Simulation summary

Calculations on Ir on Hf's site in monoclinic HfO2 (P21/c) (charge +2, spin 3/2, about C1 symmetry, nucleus: Hf with 7 O at 2.02 to 2.40 Å, 3.39 Å from the atom with the most spin) with HSE06 (remark: hardly checked against measurements for such a metal; the ground state is unsure; the isotropic part lacks core polarization) yield a smallest-magnitude principal value of the ¹⁷⁷Hf hyperfine tensor of 4.36 MHz, a ¹⁷⁷Hf HFC principal value Aii (second largest in magnitude) of 4.73 MHz and a ¹⁷⁷Hf A-tensor eigenvalue of largest magnitude of 6.45 MHz.